fcc Ir(100) with an ordered adlayer of one H atom per primitive surface cell, primitive surface cell; DFT-r2SCAN (remark: the layer's order was imposed); average Ir–H bond length between deposited atoms and the substrate 1.78 Å
CsCl-type IrAl(110) with an ordered adlayer of one H atom per primitive surface cell, primitive surface cell; DFT-r2SCAN (remark: the layer's order was imposed); average Ir–H bond length between deposited atoms and the substrate 1.61 Å